According to r²SCAN, Li4BaAl (space group R-3m) has a volume of 27 Å3/atom.
At the r²SCAN level, Sr2TaN3 (space group Cmc21) shows a r2SCAN-calculated ε_inf of 6.02.
According to r2SCAN+rVV10, RbCu3Br4 (space group I222) has a mass density of 4.55 g/cm³, an E_hull (compound itself excluded from the hull) of 48 meV per atom and an atomisation energy per atom of 3.11 eV/atom.
At the r²SCAN level, ordered Ba0.75Sr0.25O (space group P63/mmc) shows a mass density of 4.93 g/cm³ and an atomisation energy per atom of 5.16 eV/atom.
At the r2SCAN+rVV10 level, KLi6I7 (space group Cmc21) shows a net magnetization of 0.0 μB per atom.
At the r²SCAN level, LaNb3Pb (space group P4/nmm) shows a volume of 24 Å3/atom.
At the the Bethe-Salpeter equation (on r2SCAN's bands) level, metaboric acid (space group Cc) (gap: G0W0) shows a S_1 exciton binding energy (BSE) of 0.991 eV, a splitting between the lowest singlet and the lowest bright exciton of 0.000 meV, an E(first non-dark singlet) − E(S_1) of 0.000 meV, a first bright exciton's total oscillator strength of 1.68 per nm³, an oscillator strength of the first bright exciton along its strongest polarization direction of 5.0 per nm³ and an E(S_1) − E(T_1) of 188.7 meV.
At the r²SCAN level, LiTiNi2 (space group Fm-3m) shows a theoretical band gap of 0.0 eV.
At the HSE06 level, CsInSiF6 (space group P3m1) shows a theoretical minimum direct band gap of 5.81 eV.
According to HSE06, Ra2LuTaO6 (space group Fm-3m) has a theoretical band gap of 5.2 eV.
According to r²SCAN, Li3(NH2)2Br (space group Immm) has a volume of 12 Å3/atom.
According to r²SCAN, Th7P8 (space group Fm-3m) has a net magnetization of 0.0 μB per atom.
At the r²SCAN level, orthorhombic bismuth metasilicate (space group Cmc21) shows a mass density of 7.82 g/cm³ and an atomisation energy per atom of 4.91 eV/atom.
According to r²SCAN, NdBO3 (space group Pnma) has a ΔE_f of -3.3 eV/atom.
At the isotropic Eliashberg theory in r2SCAN level, Pb4AsSe3 (space group R-3m) shows a superconducting transition temperature from isotropic Eliashberg theory of 4.9 K.
According to r²SCAN, CaMn2P2 (space group P-3m1) has an electron effective mass of 1.02 m0.
According to r²SCAN, BePdS2 (space group P-4m2) has a ΔE_f of -0.8 eV/atom.
At the r²SCAN level, LuNi4P2 (space group P42/mnm) shows a net magnetization of 0.0 μB per atom.
At the r²SCAN level, rubidium hexafluorotitanate (space group P-3m1) shows a volume of 16 Å3/atom.
At the r2SCAN, of the electrons alone, at long wavelengths level, Li2TiWO6 (space group Pc) shows a n of 2.260 and a birefringence of 0.112.
At the HSE06+D3 level, thallium(I) sulfide (space group P63/mmc) shows a theoretical band gap of 0.0 eV. In experiments on Tl2S (R-3), the band gap is 1.0 eV (approximate).
At the r2SCAN, for the best-conducting or the mean polarisation level, LiMgCd (space group P3m1) shows an E_pl of the lowest plasmon mode (best-conducting or average polarization) of 9.86 eV.
At the r2SCAN, harmonic level, HfVGe (space group I4/mmm) (element: Ge) shows a min ω_opt(Γ) (r2SCAN, < 0 if imaginary) of 103 cm-1, a r2SCAN maximum zone-center phonon frequency without the nonanalytic correction of 294 cm-1, a min. cell-doubling phonon freq. (r2SCAN, imaginary as negative) of 47 cm-1, a largest-magnitude imaginary frequency in the r2SCAN phonon spectrum (shown as negative, 0 if none) of 0 cm-1, a highest phonon frequency calculated with r2SCAN of 306 cm-1 and an average phonon frequency (r2SCAN) of 192 cm-1.
At the r²SCAN level, LiPdGa (space group Pnma) shows an α_sol (flat surface) of 36 %, a Q_LSP (−ε′/ε″) at 633 nm of 0.78, a spectral reflectance at 633 nm of 65 %, a visible light transmittance of a film 10 nm thick of 37 % and a difference in reflectivity between polarization directions at a wavelength of 633 nm of 7 points.